Computed values

formula, symmetry, system, functional, remark, result
a-InGaO (In:Ga = 1:1), -, H on metal at an O vacancy holding one H (charge +1), r2SCAN meta-GGA, "such values missed their lab check, which had only other elements; a learned potential made the glass; some sites aren't minima in HSE06; some sites include a lasting rearrangement of the glass", ⟨abs(C_Q)⟩ of ²H over 14 sites bonded to 1 In and 1 Ga 0.070 MHz
indium gallium zinc oxide, No. 10, "Al_Ga–F_i center, ordered cations, spin moment of 1 μB in the 0 charge state and 0 μB in the -1 charge state", DD-r2SCAN, such values missed their lab check, "vertical emission energy for radiative electron capture at charge state 0 0.93 eV; vertical defect-to-conduction-band transition energy, initial charge -1 3.64 eV; vertical photoluminescence energy for hole capture at charge -1 0.44 eV; vertical optical ionization energy, hole to the valence band, initial charge state 0 3.15 eV"